Simulation summary

| formula | space group | functional | calculated energy gap [eV] |
|---|---|---|---|
| monoclinic Cd2MnS3 | No. 8 | HSE06 | 2.59 |
| orthorhombic Ca2O4Pt | No. 61 | HSE06 | 2.41 |
| orthorhombic Ca5In6Y | No. 71 | r²SCAN | 0.00 |
| Ag9Au2Zn | P4/mmm | r²SCAN | 0.00 |